Simulation summary

HSE gives a neutral Ru vacancy (next to 6 Al, 6 Ru and 2 Ta) in TaRu6Al5 (space group Cmmm) (36-atom cell, from the pure elements) (remark: doubtful: it includes the strain energy of another functional's geometry) an E$_{form}$ of 2.4 eV.
r2SCAN+rVV10 predicts that the (100) surface of CoZnSn (space group Ama2) (10.3 Å film) has a work function of 4.6 eV.
HSE predicts that the (001) surface of CaCoGa4 (space group Pmma) (20.3 Å film) has a mean density of states in a window of roughly ±0.2 eV centred on E$_F$ of 0.353 states/eV per atom.
EAM (force field) gives the (010) surface of AlNi$_2$Pt$_3$ (space group Cmmm) (5.8 Å thick film) a surface formation energy of 2.0 J m-2.
vdW-DF gives the (11$\bar{2}$0) surface of CaCu$_2$Ga$_2$Sc (space group P$\bar{3}$m1) (4.3 Å thick film) a mean density of states in a window of roughly ±0.2 eV centred on E$_F$ of 0.618 states/eV per atom.
HSE gives a Mo dopant on a Nb site in AuNb (space group Cmme) (on 1 of 16 sublattice sites) a mean density of states in a window of roughly ±0.4 eV centred on E$_F$ of 0.511 states/eV per atom.
EAM (force field) gives the (100) surface of Ta5Co (space group C2/m) (14.4 Å film) a surface formation energy of 2.5 J m-2.
HSE gives a neutral Ba vacancy in BaGaPd$_2$ (space group Pmmn) (pure-element reservoirs, 32-atom supercell) (remark: doubtful: it includes the strain energy of another functional's geometry) an E$_{form}$ of 3.1 eV.